Task: estimate the r2SCAN+rVV10 result for the reaction Si-O + HF → Si-F + H-O of one molecule with one Si-O bond in amorphous SiOCN with 11 at.% H (Si40O40N18C10H14 model) (at one 1.65 Å bond picked for a low transition state, with the attacked Si bonded to 1 O, 2 N and 1 C, and the leaving O to 2 Si at an angle of 121° to the bond) (remark: the glass is a bond-switching model; the highest of 2 saddles).
Answer: zero-point correction to the transition-state energy (relative to the free gas and the empty glass) 0.00 eV

Task: estimate the rev-vdW-DF2//r2SCAN+rVV10 result for Mo(NMe2)4 adsorbed on Si(100)-(2×1), with one H on each dimer atom (coverage 0.85 × 10¹⁴ cm⁻², molecular state) (remark: not checked against measurements; the gap nearly closes, so it's sensitive to the cell and method).
Answer: adsorption energy (negative if bound) -0.70 eV

Task: estimate the ωB97X-D3(BJ) result for gaseous SnCp2⁻ (doublet, rearranged, anion of: bis(cyclopentadienyl)tin).
Answer: shortest Sn-C distance 2.503 Å

Task: estimate the ωB97M-V without VV10//ωB97X-D3(BJ) result for gaseous B(SH)3 (name: tris(sulfanyl)borane).
Answer: dipole moment 0.00 D

Task: estimate the r2SCAN+rVV10//rev-vdW-DF2 result for the reaction Al(EtCp)Cl2* → Al(EtCp)Cl* + Cl* on Al/Co-terminated CoAl(110) (remark: this method puts whole depositions too far uphill; the slab's lower magnetic state isn't used).
Answer: reaction energy (each species adsorbed separately) -0.18 eV

Task: estimate the r2SCAN+rVV10//rev-vdW-DF2 result for Rh(CH3C(O)CHC(CH2)O)(C2H4)2(a) → Rh(C2H4)2(a) + CH3C(O)CHC(CH2)O(a) on rhodium (111) (remark: this method puts whole depositions too far uphill; the slab's lower magnetic state isn't used).
Answer: reaction energy (each species adsorbed separately) 0.03 eV

Q: What does transition-state theory on r2SCAN+rVV10 give for H2O adsorbed on a full inhibitor layer of trichloro(propyl)silane (bound by Si(nPr)Cl3 + H* → SiC3H7Cl2* + HCl; 2.6 per nm²) on amorphous Si3N4 with 4.3 NH2 and 4.3 NH per nm² (1.16 nm² cell, gas at 10 Pa) (remark: this method missed its lab check on layers' densities and losses; one patch of a glass that a learned potential made; the slab has a lower form)?
A: The log10 of the equilibrium fractional coverage by the intact molecule, ignoring reactions (250 °C) is -7.7.

Q: What does PBE0-D3(BJ)/SMD//B3LYP-D4 give for aqueous Si–N cleavage of the Si(NH2)2F-NHSiH3 cluster model of SiN_x with water as the reactant and HF as the promoter (3 additional explicit H₂O, etchant at 1 mol L⁻¹, alternative pathway (associative) rather than the lowest found) (remark: this method missed its lab check; ωB97M-V's Si-N barriers are far below those from measured etch rates)?
A: The Gibbs energy barrier at 25 °C (largest rise from the reactants or any minimum reached first) is 32.9 kJ/mol.

Q: What does transition-state theory on r2SCAN+rVV10 give for the reaction Si-N + H2O → Si-OH + H-N of one molecule with one Si-N bond in amorphous SiBCN with 8% H (modelled as Si28B24N54C8H10) (at one 1.84 Å bond picked for a low transition state, with the attacked Si bonded to 4 N, and the leaving N to 3 Si at angles of 108° and 129° to the bond) (remark: not checked against measurements; the glass is a bond-switching model; this glass's gap and easiest reactions may be those of defects; may be several orders of magnitude too high; no tunnelling or back reaction)?
A: The log10 of the rate constant in s⁻¹ (once the molecule is beside the bond, 25 °C) is 2.9 and the log10 of the rate per bond in s⁻¹ (in equilibrium with the gas at 1 bar, 25 °C) is 2.9.

Task: estimate the r2SCAN+rVV10 result for Sc,V-codoped polar orthorhombic ZrO2 (Pca2₁) with 3.12% Sc and 3.12% V on the cation sites (fully relaxed, one Zr30ScVO64 special quasirandom structure (SQS), single-domain, x_1 along the long axis and x_3 along P, with P referenced to fluorite) (remark: not checked against measurements).
Answer: elastic constant C11 329 GPa, elastic constant C22 372 GPa, elastic constant C33 369 GPa, elastic constant C23 122 GPa, elastic constant C13 97 GPa and elastic constant C12 125 GPa

Q: What does DD-r2SCAN give for Mg_Al-O_N in wurtzite aluminum nitride in P6_3mc, No. 186 (most stable geometry for each charge state) (remark: not checked against measurements)?
A: The relaxation volume (charge +1, Fermi level at the valence band top) is 3.9 Å³, the relaxation volume (charge +1, Fermi level at the conduction band bottom) is 10.9 Å³, the slope of the formation energy with tensile biaxial strain in the (001) plane (charge +1, Fermi level at the valence band top) is -49 meV/%, the slope of the formation energy with tensile strain under uniaxial stress along [100] (charge +1, Fermi level at the valence band top, minimum over orientations) is -19 meV/% and the slope of the formation energy with tensile strain under uniaxial stress along [100] (charge +1, Fermi level at the valence band top, maximum over orientations) is -14 meV/%.

Q: What does ωB97M-V//r2SCAN+rVV10 give for bis(ethylcyclopentadienyl)ruthenium adsorbed on a full inhibitor layer of butylphosphonic acid (bound by BuPO3H2 + OH* → PC4H10O3* + H2O; 3.3 per nm²), less one molecule per cell, on amorphous HfO2 with 6.7 OH per nm² (1.19 nm² cell) (remark: not checked against measurements; one patch of a glass that a learned potential made)?
A: The molecular adsorption energy (negative if bound) is -1.40 eV.

Q: What does harmonic transition-state theory on optB88-vdW//rev-vdW-DF2 give for Me-amd* + SiCl2* formation from SiCl2N(C(CH3)(NCH3))(CH3)* on (111)-oriented, Si-terminated CoSi2 (Me-amd: N,N'-dimethylacetamidinate) (remark: the same calculation in rev-vdW-DF2 missed its lab check on barriers)?
A: The log10 of the forward rate constant in s⁻¹ (200 °C) is 3.9, the log10 of the forward rate constant in s⁻¹ (300 °C) is 5.4, the log10 of the forward rate constant in s⁻¹ (400 °C) is 6.4 and the log10 of the backward rate constant in s⁻¹ (300 °C, per site at unit coverages) is 8.3.

Task: estimate the LDA result for Er-doped tetragonal (P42/nmc) HfO2 with Er on 6.25% of cation sites and compensating vacancies on 1.56% of O sites (0% biaxial strain relative to the polar phase's (001) plane, lowest-energy orientation for this phase, one Hf30Er2O63 SQS cell) (remark: not checked against measurements; the tetragonal cell is distorted, and is tetragonal only on average; 4f levels left out).
Answer: calculated band gap (counting any defect levels) 4.41 eV

Q: What does r2SCAN+rVV10//rev-vdW-DF2 give for breakdown of CH2C(CH2)CO already adsorbed on ruthenium (0001) into CH2CCH2* and CO* (remark: not checked against measurements)?
A: The reaction energy (each species adsorbed separately) is -0.52 eV.

Task: estimate the r2SCAN+rVV10//rev-vdW-DF2 result for CH3CHCHC adsorbed on the NiSi (010) facet terminated by nickel and silicon (b axis shortest, c axis longest) (remark: the same calculation in rev-vdW-DF2 missed its lab check).
Answer: formation energy (against CH4(g) and H2(g)) 3.21 eV

Task: estimate the r2SCAN + T-matrix and Boltzmann transport result for the point defect Zn_i in cubic diamond (carbon) (charge state +2, free-carrier scattering neglected, defect concentration 1 × 10²⁰ cm⁻³) (remark: this method missed its lab check on dopants that give free carriers).
Answer: mean phonon-defect scattering rate (4 THz) 720 ns⁻¹, mean phonon-defect scattering rate (6 THz) 120 ns⁻¹, mean phonon-defect scattering rate (8 THz) 70 ns⁻¹, mean phonon-defect scattering rate (12 THz) 200 ns⁻¹, mean phonon-defect scattering rate (16 THz) 290 ns⁻¹ and mean phonon-defect scattering rate (24 THz) 200 ns⁻¹

Q: What does LC-ωPBE-D3(BJ)/SMD//B3LYP-D4 give for In-As scission by HOAc (aqueous, InAs modeled as the cluster In(OH)2(H2O)-AsH2) (3 added explicit waters, c(etchant) = 1 mol/L, via initial addition of the new group to the metal) (remark: this method missed its lab check; the metal has fewer neighbors than in many solids, so may react far more easily than its film; the metal may hold too few waters; ωB97M-V's barriers on metals are below measured ones)?
A: The Gibbs energy barrier at 25 °C (largest rise from the reactants or any minimum reached first, even off the path) is 77.7 kJ/mol and the log10 of the Eyring rate per bond in s⁻¹ (25 °C, 1 mol/L of etchant) is -0.8.

Q: What does r2SCAN+rVV10 give for an unsupported 5-cation-layer ZrO2 (-111) slab cleaved from the monoclinic P21/c phase (1 HCl(ads) per side per cell, cell area 44 Å²) (remark: not checked against measurements; sensitive to the arrangement of H)?
A: The magnitude of the difference between its faces' vacuum levels is 0.00 eV and the change in ionisation energy from the bare film (from the bulk band edge, mean of both faces) is 0.19 eV.

Task: estimate the B2GP-PLYP-D3(BJ)//ωB97X-D3(BJ) result for the gas-phase electron–SnF2Cl collision process yielding the SnF2⁺ fragment ion, a neutral Cl atom and 2 free electrons (remark: not checked against measurements).
Answer: thermochemical threshold energy at 0 K 12.59 eV

Task: estimate the DD-PBE0 result for the F-for-O substitution in amorphous In-Ga oxide with 3 In to every 1 Ga (at the oxygen site bound to gallium at 1.84 and 1.98 Å and to indium at 2.24 and 2.43 Å prior to defect formation) (remark: a learned potential made the glass; not checked against measurements; one site in one model).
Answer: transition level below conduction band (+1/-1) -1.07 eV

Task: estimate the r2SCAN result for oxygen vacancy in amorphous In–Ga–Zn–O (In:Ga:Zn = 2:3:1) (realization no. 4 of the 174-atom cell, electron chemical potential at the CBM, atomic reference ½O2) (remark: a learned potential made the glass; not checked against measurements; corrected for the glass's own relaxation).
Answer: formation energy at the most stable site (charge +2) 2.00 eV

Task: estimate the r2SCAN+rVV10 result for w-Ga0.500Sc0.500N with a 180° domain wall on (10-10) (IDB* boundary (zigzag), random-alloy model with 216 sites, one configuration only).
Answer: lattice constant a (of a single domain) 3.391 Å and lattice constant c (of a single domain) 5.057 Å

Q: What does r2SCAN+rVV10//rev-vdW-DF2 give for CH4(a) → CH3(a) + H(a) on the Mo(321) surface with a preadsorbed carbon density of 5.4 atoms/nm² (periodic surface cell of 1.11 square nanometres) (remark: the same calculation in rev-vdW-DF2 missed its lab check on clean surfaces' barriers; the layer has a lower arrangement that the search missed; the surface itself rearranges; counts from the reactant's rearranged layer; it binds differently on the clean surface)?
A: The energy of the transition state less that on the clean surface, both relative to the gas is -0.30 eV.

Q: What does scalar-relativistic r2SCAN give for an isolated system of one neutral hydrogen atom and one neutral rubidium atom (pair potential normalized to the Coulomb repulsion of the bare nuclei, lowest electronic state obtained) (remark: not checked against measurements)?
A: The screening function (0.05 Å apart) is 0.670, the screening function (0.07 Å apart) is 0.588, the screening function (0.1 Å apart) is 0.494, the screening function (0.125 Å apart) is 0.431, the screening function (0.15 Å apart) is 0.376 and the screening function (0.2 Å apart) is 0.289.

Task: estimate the RPBE//r2SCAN+rVV10 result for the reaction HfCp(NMe2)3 → Hf(C5H5)(NMe2)2* + NMe2* (HfCp(NMe2)3 = (cyclopentadienyl)tris(dimethylamido)hafnium) on clean (111) surface of copper (0.88 nm² periodic slab model) (remark: not checked against measurements).
Answer: reaction energy (from the separated reactants to the adsorbed products) 1.97 eV

Task: estimate the r2SCAN result for an O atom (bonded to 2 In and 1 Zn at 1.92 to 2.14 Å) in amorphous indium gallium zinc oxide with an atomic ratio of In:Ga:Zn = 3:1:1 (defect-free quenched configuration #1) (remark: such values missed their lab check; a learned potential made the glass; the sign means little, as η is near 1).
Answer: quadrupole coupling C_Q of ¹⁷O 4.65 MHz and field-gradient asymmetry η 0.97

Q: What does r2SCAN on HSE06 geometries give for As_Si-H_i in alpha-quartz silica (charge -1, spin 1/2, about C1 symmetry, nucleus: Si with 4 O at 1.60 to 1.63 Å, 3.04 Å from the atom with the most spin) (remark: this charge is never the stable one)?
A: The net spin on the atom (in its Voronoi cell) is 0.002 electrons.

Q: What does HSE06 + Boltzmann transport with a constant mean free path give for Li2CdPb in Fm-3m (r2SCAN structure) (remark: the same calculation in r2SCAN missed its lab check; the mean Hall coefficient's sign depends on the scattering that is assumed)?
A: The ordinary weak-field Hall coefficient at 295 K (negative if electron-like) is 0.897 ×10⁻¹⁰ m³/C.

Q: What does scalar-relativistic r2SCAN give for the Tc–Tc pair (neutral atoms, isolated) (spin-polarized (unrestricted), lowest state found) (remark: spin-contaminated, so the true ground state's may differ)?
A: The net number of unpaired spins (0.4 Å apart) is 2, the net number of unpaired spins (0.45 Å apart) is 0.00, the net number of unpaired spins (1.1 Å apart) is 0.00 and the net number of unpaired spins (2 Å apart) is 0.00.

Q: What does ωB97M-V//ωB97X-D3(BJ) give for H atom elimination from RuH(PF3)3 upon gas-phase electron capture to leave the Ru(PF3)3⁻ anion (remark: not checked against measurements)?
A: The thermochemical threshold energy at 0 K is 0.31 eV.

Task: estimate the LAK + Landauer transport result for the Mo (bcc)/Ir (fcc) heterojunction with (110)/(111) interface planes (listed bottom to top, common cell with 11:12 surface unit cells, peak strain 1.8%, successive crystals' close-packed directions rotated 13°) (remark: the same calculation in r2SCAN missed its lab check; an idealized interface).
Answer: specific resistance 1.07 fΩ m², mean electron reflection probability (incident from the lower Mo) 50.1 %, mean electron reflection probability (incident from the upper Ir) 69.9 % and Landauer conductance per area 0.5594 ×10¹⁵ S/m²